{"compound": "gallium nitride (GaN)", "system": "point defect Rh_i, charge 0, spin 1/2, about C1 symmetry, nucleus: Ga with 4 N at 1.89 to 2.12 Å and 1 Rh at 2.30 Å, 2.3 Å from the atom with the most spin", "method": "DD-PBE0 on HSE06 geometries", "remark": "the isotropic part lacks core polarization", "A_iso(⁶⁹Ga) [MHz]": -64.3, "b(⁶⁹Ga) (axial hf term, A∥ = a + 2b) [MHz]": 4.91}
{"compound": "gallium phosphide (GaP)", "system": "Mg_Ga-Va_P pair, charge -1, spin 1/2, about Cs symmetry, nucleus: Ga with 3 P at 2.38 to 2.41 Å, with the most spin", "method": "DD-PBE0 on HSE06 geometries", "remark": "the isotropic part lacks core polarization", "A_iso(⁶⁹Ga) [MHz]": 1732, "b(⁶⁹Ga) (axial hf term, A∥ = a + 2b) [MHz]": 67.2}
{"compound": "beta-Ga2O3", "space_group": "C2/m", "system": "point defect Be_Ga, charge 0, spin 1/2, on the Ga site with 4 O at a mean 1.84 Å, about Cs symmetry, nucleus: Ga with 4 O at 1.82 to 1.86 Å, 3.24 Å from the atom with the most spin", "method": "DD-PBE0 on HSE06 geometries", "remark": "the isotropic part lacks core polarization", "A_iso(⁶⁹Ga) [MHz]": -2.18, "b(⁶⁹Ga) (axial hf term, A∥ = a + 2b) [MHz]": 0.48}